First-principles data

1. o-hafnium(IV) oxide (space group Pca2$_{1}$, No. 29), tantalum–zirconium defect pair (Ta$_{\mathrm{Hf}}$–Zr$_{\mathrm{Hf}}$): HSE06 total magnetization for charge state q = +1 0 μB, total magnetization for charge state q = 0 1 μB, total magnetization for charge state q = -1 2 μB, total magnetization for charge state q = -3 0 μB